DFT results

Calculations on the (010) surface of Ag2Cu2TeO6 (C2/m) (8.8 Å film) with DFT (r2SCAN) (remark: not the ground state) yield an ionization energy of 5.3 eV.
Calculations on the (010) surface of SrMgZn2F8 (Cmmm) (10.6 Å film) with vdW-DF yield an ionization energy of 7.6 eV.
With DFT (r2SCAN), we obtain for the (010) surface of KAuCl2 (C2/m) (14.8 Å film) an ionization energy of 6.1 eV.
With HISS, we obtain for a neutral Sb-on-Te antisite defect (3-fold site) in a sheet of ordered BiSbSe1.5Te1.5 (supercell of 20 atoms) (remark: doubtful) an ionization energy of 5.6 eV.
Calculations on a (001) slab of orthorhombic perovskite HfBaS3 (d_slab = 6.9 Å) with hybrid DFT (HSE06) (remark: doubtful: the cells may differ in a second way, such as a distortion that only some of them made, so their differences needn't come from the stated change) yield an ionization energy of 6.6 eV.
Calculations on a (010) slab of TiRb2Br4I2 (C2/m, no. 12) (d_slab = 15.0 Å) with hybrid DFT (HSE06) yield an ionization energy of 6.7 eV.
With r2SCAN+rVV10+SOC, we obtain for a (010) slab of GaAgO2 (Pna2_1, no. 33) (d_slab = 3.5 Å) an ionization energy of 6.2 eV.
Calculations on a (110) slab of HC2N3 (Cmc2_1, no. 36) (d_slab = 3.9 Å) with r2SCAN+D3(BJ)-ATM yield an ionization energy of 6.6 eV.
Calculations on a (010) slab of CoAgF4 (Cmmm, no. 65) (d_slab = 10.9 Å) with hybrid DFT (HSE06) (remark: not the ground state) yield an ionization energy of 8.5 eV.
Calculations on a (101) slab of Rb2TeCl6 (I4/m, no. 87) (d_slab = 5.9 Å) with DFT (r2SCAN) yield an ionization energy of 6.3 eV.
With MS-PBEl, we obtain for a (010) slab of Hg3S2Te (Cc, no. 9) (d_slab = 19.4 Å) an ionization energy of 5.1 eV.
With DFT (r2SCAN), we obtain for a (100) slab of Tl2MgSiSe4 (I-42m, no. 121) (d_slab = 4.0 Å) an ionization energy of 5.9 eV.
Calculations on a sheet of Li2PdI6 with HISS yield an ionization energy of 7.0 eV.
With TM, we obtain for the (101) surface of Hg2SiTe4 (I-42m) (11.1 Å film) an ionization energy of 5.2 eV.
Calculations on a (001) slab of VNaF4 (P2_1/c, no. 14) (d_slab = 11.0 Å) with HISS yield an ionization energy of 7.6 eV.
With vdW-DF-cx, we obtain for the (010) surface of TaNbO5 (P21/m) (9.6 Å film) an ionization energy of 6.3 eV.